Simulation summary

Within DFT-HSE06, Hf2CrB6(10-10) surface (#191) (film thickness 13.8 Å) (remark: doubtful) is found to have a work function of 4.40 eV.
Within DFT-PBEsol, silver(III) oxide(1 1 0) surface (#43) (film thickness 4.0 Å) is found to have a work function of 6.20 eV.
Within N12, ScAg2Zn(1 1 0) surface (#99) (film thickness 4.7 Å) is found to have a work function of 3.50 eV.
Within SOGGA, Zr3NO(0001) surface (#148) (film thickness 10.4 Å) is found to have a work function of 4.10 eV.
A sheet of Nb2AgF12 was studied in DFT-PBEsol, where its work function equals 8.38 eV.
Within vdW-DF3-opt2, CaPt2GeSi(1 0 0) surface (#129) (film thickness 6.4 Å) is found to have a work function of 4.31 eV.
orthorhombic MnNiGe(0 1 0) surface (film thickness 3.6 Å) was studied in DFT-r2SCAN, where its work function equals 4.51 eV.
BaCu4P2(1 1 0) surface (#12) (film thickness 11.4 Å) was studied in DFT-r2SCAN, where its work function equals 4.44 eV.
Within DFT-r2SCAN, Ca2Pd2Au3(0 0 1) surface (#12) (film thickness 12.8 Å) is found to have a work function of 4.43 eV.
Within optPBE-vdW, RhCu5(1 0 1) surface (#123) (film thickness 10.0 Å) is found to have a work function of 4.79 eV.
Within DFT-PBEsol, a (001) film of Sc2GaSn3 (about 8 Å thick (on the ordered crystal's own axes)) is found to have a work function of 4.34 eV.
W2Mo(0 0 1) surface (#139) (film thickness 9.4 Å) was studied in DFT (LDA), where its work function equals 4.48 eV.